Calculated properties

When the point defect Sb<sub>Y</sub> in bixbyite Y<sub>2</sub>O<sub>3</sub> (Y site, CN = 6 (O), d<sub>avg</sub> = 2.28 Å, M = 1 μB (q = -3), 0 μB (q = -4)) is calculated with HSE06 + one-dimensional multiphonon theory (remark: it has rearranged away from the named sites; one charge is never the lowest (negative U); the same atoms are lower as another defect; the repulsion is overstated; such values missed their lab check badly, and real capture can be far faster), the σ<sub>n</sub> (direct multiphonon, 300 K, q = -3) is 1.5e-20 cm², the σ<sub>n</sub> (direct multiphonon, 150 K, q = -3) is 3.8e-22 cm², the σ<sub>n</sub> (direct multiphonon, 450 K, q = -3) is 8.4e-20 cm², the C<sub>n</sub> (300 K, direct multiphonon capture, defect charge q = -3 before capture) is 2.5e-13 cm³/s and the local Arrhenius activation energy of the electron-capture cross-section σ<sub>n</sub> at about 300 K, trap charge -3 before capture is 0.12 eV.
We ran HISS + one-dimensional multiphonon theory with HSE06 coupling on a Tc-for-Ga substitution in zincblende AsGa [No. 216] (net spin 1 μB at charge +1 and 0 μB at charge 0) (remark: other routes probably dominate; such values missed their lab check badly, and real capture can be far faster) and found that its hole capture cross section by direct multiphonon emission at room temperature for the defect in charge state 0 is 4.6e-18 cm².
We ran HSE06 + one-dimensional multiphonon theory on the point defect Zn<sub>Si</sub> in 4H-SiC (Si(h) site, total magnetization 1 μ_B (q = -1) and 0 μ_B (q = -2)) (remark: from an extrapolated curve; other routes probably dominate; such values missed their lab check badly, and real capture can be far faster) and found that its hole capture cross section by direct multiphonon emission at room temperature for the defect in charge state -2 is 7e-17 cm², its hole capture cross section by direct multiphonon emission at 150 K for the defect in charge state -2 is 8.6e-17 cm², its hole capture cross section by direct multiphonon emission at 450 K for the defect in charge state -2 is 9.6e-17 cm², its nonradiative hole capture coefficient at room temperature, direct multiphonon emission, for a centre initially in charge state -2 is 6.4e-10 cm³/s and its thermal activation energy of σ<sub>p</sub> near 300 K, hole capture by the defect in charge state -2 is 0.01 eV.
When the (H<sub>i</sub>–Y<sub>Hf</sub>) defect complex in monoclinic HfO<sub>2</sub> [P2<sub>1</sub>/c] (spin magnetic moments of 1 and 0 μB in charge states -1 and -2, respectively, metastable in charge state -1) is calculated with HISS + one-dimensional multiphonon theory with HSE06 coupling (remark: one charge is never the lowest (negative U); the pair isn't bound at some charges; the host also self-traps holes; other routes probably dominate; depends on where the coupling is taken; such values missed their lab check badly, and real capture can be far faster), the hole capture cross section by direct multiphonon emission at room temperature for the defect in charge state -2 is 4e-18 cm².
When the point defect Rh<sub>Hf</sub> in ordered Hf<sub>0.5</sub>Zr<sub>0.5</sub>O<sub>2</sub> [Pc] (net magnetization 0 μB (q = -1), 1 μB (q = -2)) is calculated with HSE06 + one-dimensional multiphonon theory (remark: from an extrapolated curve; depends on where the coupling is taken; such values missed their lab check badly, and real capture can be far faster), the σ<sub>n</sub> (direct multiphonon, 300 K, q = -1) is 3.6e-17 cm², the σ<sub>n</sub> (direct multiphonon, 150 K, q = -1) is 7.9e-18 cm², the σ<sub>n</sub> (direct multiphonon, 450 K, q = -1) is 7.7e-17 cm², the C<sub>n</sub> (300 K, direct multiphonon capture, defect charge q = -1 before capture) is 3.1e-10 cm³/s and the local Arrhenius activation energy of the electron-capture cross-section σ<sub>n</sub> at about 300 K, trap charge -1 before capture is 0.05 eV.
When the (V<sub>In</sub>–Al<sub>Zn</sub>) defect complex in InGaZnO<sub>4</sub> [P2/m] (cation-ordered structure, In site coordinated by 6 O, average distance 2.19 Å, total magnetic moment 1 μB for q = -1 and 0 μB for q = -2) is calculated with HISS + one-dimensional multiphonon theory with HSE06 coupling (remark: from an extrapolated curve; near or past the s-wave limit, so it only shows fast capture; such values missed their lab check badly, and real capture can be far faster), the hole capture cross section by direct multiphonon emission at room temperature for the defect in charge state -2 is 2.6e-14 cm².
We ran HSE06 + one-dimensional multiphonon theory on the point defect Co<sub>La</sub> in hexagonal La<sub>2</sub>O<sub>3</sub> [P-3m1] (net magnetization 5 μB (q = +1), 4 μB (q = 0)) (remark: the host also self-traps holes; such values missed their lab check badly, and real capture can be far faster) and found that its hole capture cross section by direct multiphonon emission at room temperature for the defect in charge state 0 is 5.4e-15 cm², its hole capture cross section by direct multiphonon emission at 150 K for the defect in charge state 0 is 8.9e-15 cm², its hole capture cross section by direct multiphonon emission at 450 K for the defect in charge state 0 is 3.8e-15 cm², its nonradiative hole capture coefficient at room temperature, direct multiphonon emission, for a centre initially in charge state 0 is 4.2e-08 cm³/s and its thermal activation energy of σ<sub>p</sub> near 300 K, hole capture by the defect in charge state 0 is -0.02 eV.
We ran DD-r²SCAN + one-dimensional multiphonon theory with HSE06 coupling on the point defect Os<sub>Zn</sub> in ZnO (net magnetization 1 μB (q = +3), 0 μB (q = +2)) (remark: from an extrapolated curve; other routes probably dominate; depends on where the coupling is taken; such values missed their lab check badly, and real capture can be far faster) and found that its σ<sub>n</sub> (direct multiphonon, 300 K, q = +3) is 1.8e-18 cm².
When a vacancy of Ga next to interstitial H in β-Ga2O3 [C2/m] (on the Ga site with 4 O neighbours at a mean 1.84 Å, net spin 1 μB at charge -1 and 0 μB at charge -2, in a metastable form at charge -2) is calculated with r²SCAN + one-dimensional multiphonon theory with HSE06 coupling (remark: such values missed their lab check badly, and real capture can be far faster), the σ<sub>n</sub> (direct multiphonon, 300 K, q = -1) is 4.9e-18 cm².
When the point defect H<sub>i</sub> in ZnSe (net magnetization 1 μB (q = 0), 0 μB (q = -1)) is calculated with HSE06 + one-dimensional multiphonon theory (remark: one charge is never the lowest (negative U); from an extrapolated curve; other routes probably dominate; such values missed their lab check badly, and real capture can be far faster), the hole capture cross section by direct multiphonon emission at room temperature for the defect in charge state -1 is 1.7e-15 cm², the hole capture cross section by direct multiphonon emission at 150 K for the defect in charge state -1 is 4.7e-16 cm², the hole capture cross section by direct multiphonon emission at 450 K for the defect in charge state -1 is 3.1e-15 cm², the nonradiative hole capture coefficient at room temperature, direct multiphonon emission, for a centre initially in charge state -1 is 2e-08 cm³/s and the thermal activation energy of σ<sub>p</sub> near 300 K, hole capture by the defect in charge state -1 is 0.05 eV.
When F on O's site in ZrSiO4 [I41/amd] (net spin 0 μB at charge +1 and 1 μB at charge 0) is calculated with r²SCAN + one-dimensional multiphonon theory with HSE06 coupling (remark: one charge is never the lowest (negative U); from an extrapolated curve; near or past the s-wave limit, so it only shows fast capture; such values missed their lab check badly, and real capture can be far faster), the σ<sub>n</sub> (direct multiphonon, 300 K, q = +1) is 3.6e-14 cm².
When the (Hf<sub>Si</sub>–C<sub>Si</sub>) defect complex in β-Si<sub>3</sub>N<sub>4</sub> (net magnetization 1 μB (q = -1), 0 μB (q = -2)) is calculated with DD-r²SCAN + one-dimensional multiphonon theory with HSE06 coupling (remark: it has rearranged away from the named sites; the carrier changes its orbital on the way; one vibration describes it poorly; from an extrapolated curve; other routes probably dominate; such values missed their lab check badly, and real capture can be far faster), the hole capture cross section by direct multiphonon emission at room temperature for the defect in charge state -2 is 7.4e-16 cm².
We ran DD-r²SCAN + one-dimensional multiphonon theory with HSE06 coupling on the point defect Ni<sub>B</sub> in cubic BN (net magnetization 2 μB (q = -1), 1 μB (q = -2)) (remark: such values missed their lab check badly, and real capture can be far faster) and found that its σ<sub>n</sub> (direct multiphonon, 300 K, q = -1) is 3.2e-18 cm².
When vanadium (V, which isn't a vacancy) on Sn's site in rutile SnO2 [P42/mnm] (net spin 1 μB at charge 0 and 2 μB at charge -1) is calculated with HSE06 + one-dimensional multiphonon theory (remark: other routes probably dominate; such values missed their lab check badly, and real capture can be far faster), the σ<sub>n</sub> (direct multiphonon, 300 K, q = 0) is 2.1e-24 cm², the σ<sub>n</sub> (direct multiphonon, 450 K, q = 0) is 4.9e-24 cm², the C<sub>n</sub> (300 K, direct multiphonon capture, defect charge q = 0 before capture) is 5e-17 cm³/s and the local Arrhenius activation energy of the electron-capture cross-section σ<sub>n</sub> at about 300 K, trap charge 0 before capture is 0.05 eV.
When O on N's site in Si2N2O [Cmc21] (net spin 0 μB at charge +1 and 1 μB at charge 0) is calculated with HSE06 + one-dimensional multiphonon theory (remark: one charge is never the lowest (negative U); one vibration describes it poorly; from an extrapolated curve; other routes probably dominate; such values missed their lab check badly, and real capture can be far faster), the σ<sub>n</sub> (direct multiphonon, 300 K, q = +1) is 8.1e-18 cm², the σ<sub>n</sub> (direct multiphonon, 150 K, q = +1) is 2.7e-20 cm², the σ<sub>n</sub> (direct multiphonon, 450 K, q = +1) is 1.4e-16 cm², the C<sub>n</sub> (300 K, direct multiphonon capture, defect charge q = +1 before capture) is 1.4e-10 cm³/s and the local Arrhenius activation energy of the electron-capture cross-section σ<sub>n</sub> at about 300 K, trap charge +1 before capture is 0.20 eV.
We ran r²SCAN + one-dimensional multiphonon theory with HSE06 coupling on C on Si's site next to interstitial Cl in diamond cubic Si [Fd-3m] (net spin 0 μB at charge +1 and 1 μB at charge 0) (remark: other routes probably dominate; such values missed their lab check badly, and real capture can be far faster) and found that its hole capture cross section by direct multiphonon emission at room temperature for the defect in charge state 0 is 2.3e-19 cm².
We ran HSE06 + one-dimensional multiphonon theory on the point defect Pd<sub>Zr</sub> in monoclinic ZrO<sub>2</sub> (spin magnetic moments of 2 and 1 μB in charge states +2 and +1, respectively, metastable in charge state +1) (remark: the same atoms are lower as another defect; the host also self-traps holes; such values missed their lab check badly, and real capture can be far faster) and found that its hole capture cross section by direct multiphonon emission at room temperature for the defect in charge state +1 is 2.1e-18 cm², its hole capture cross section by direct multiphonon emission at 150 K for the defect in charge state +1 is 1.6e-19 cm², its hole capture cross section by direct multiphonon emission at 450 K for the defect in charge state +1 is 7e-18 cm², its nonradiative hole capture coefficient at room temperature, direct multiphonon emission, for a centre initially in charge state +1 is 1.3e-11 cm³/s and its thermal activation energy of σ<sub>p</sub> near 300 K, hole capture by the defect in charge state +1 is 0.09 eV.
We ran HISS + one-dimensional multiphonon theory with HSE06 coupling on the point defect Ru<sub>Ti</sub> in tetragonal SrTiO<sub>3</sub> [I4/mcm] (net magnetization 2 μB (q = 0), 1 μB (q = -1)) (remark: the carrier changes its orbital on the way; depends on the cell's size; may include a distortion of the host itself; from an extrapolated curve; such values missed their lab check badly, and real capture can be far faster) and found that its σ<sub>n</sub> (direct multiphonon, 300 K, q = 0) is 5.8e-15 cm².
We ran HSE06 + one-dimensional multiphonon theory on the point defect P<sub>In</sub> in InP (net magnetization 0 μB (q = +2), 1 μB (q = +1)) (remark: from an extrapolated curve; near or past the s-wave limit, so it only shows fast capture; depends on where the coupling is taken; such values missed their lab check badly, and real capture can be far faster) and found that its σ<sub>n</sub> (direct multiphonon, 300 K, q = +2) is 2.4e-12 cm², its σ<sub>n</sub> (direct multiphonon, 150 K, q = +2) is 4e-12 cm², its σ<sub>n</sub> (direct multiphonon, 450 K, q = +2) is 1.7e-12 cm², its C<sub>n</sub> (300 K, direct multiphonon capture, defect charge q = +2 before capture) is 0.00010 cm³/s and its local Arrhenius activation energy of the electron-capture cross-section σ<sub>n</sub> at about 300 K, trap charge +2 before capture is -0.02 eV.
We ran r²SCAN + one-dimensional multiphonon theory with HSE06 coupling on the (H<sub>i</sub>–Zr<sub>Si</sub>) defect complex in quartz (SiO<sub>2</sub>) [P3<sub>2</sub>21] (spin magnetic moments of 1 and 0 μB in charge states 0 and -1, respectively, metastable in charge state -1) (remark: one charge is never the lowest (negative U); one vibration describes it poorly; other routes probably dominate; such values missed their lab check badly, and real capture can be far faster) and found that its hole capture cross section by direct multiphonon emission at room temperature for the defect in charge state -1 is 2.6e-19 cm².
When the point defect Au<sub>Al</sub> in α-Al<sub>2</sub>O<sub>3</sub> [R-3c] (net magnetization 2 μB (q = 0), 1 μB (q = -1)) is calculated with HSE06 + one-dimensional multiphonon theory (remark: the carrier changes its orbital on the way; other routes probably dominate; depends on where the coupling is taken; such values missed their lab check badly, and real capture can be far faster), the hole capture cross section by direct multiphonon emission at room temperature for the defect in charge state -1 is 2.2e-24 cm², the hole capture cross section by direct multiphonon emission at 450 K for the defect in charge state -1 is 1.8e-23 cm², the nonradiative hole capture coefficient at room temperature, direct multiphonon emission, for a centre initially in charge state -1 is 1.7e-17 cm³/s and the thermal activation energy of σ<sub>p</sub> near 300 K, hole capture by the defect in charge state -1 is 0.11 eV.
We ran r²SCAN + one-dimensional multiphonon theory with HSE06 coupling on F on N's site next to Mn on Ga's site in wurtzite GaN [P63mc] (net spin 4 μB at charge 0 and 5 μB at charge -1) (remark: one charge is never the lowest (negative U); may be a broken-symmetry spin state; it has rearranged away from the named sites; such values missed their lab check badly, and real capture can be far faster) and found that its σ<sub>n</sub> (direct multiphonon, 300 K, q = 0) is 5.8e-18 cm².
We ran r²SCAN + one-dimensional multiphonon theory with HSE06 coupling on the point defect W<sub>Ge</sub> in argutite (GeO<sub>2</sub>) (net magnetization 1 μB (q = +1), 2 μB (q = 0)) (remark: one charge would lose its carrier to a band; other routes probably dominate; such values missed their lab check badly, and real capture can be far faster) and found that its hole capture cross section by direct multiphonon emission at room temperature for the defect in charge state 0 is 1.4e-24 cm².
We ran r²SCAN + one-dimensional multiphonon theory with HSE06 coupling on a vacancy of P in zinc-blende GaP [F-43m] (net spin 1 μB at charge -2 and 0 μB at charge -3) (remark: one charge is never the lowest (negative U); the same atoms are lower as another defect; the carrier changes its orbital on the way; such values missed their lab check badly, and real capture can be far faster) and found that its σ<sub>n</sub> (direct multiphonon, 300 K, q = -2) is 1.6e-19 cm².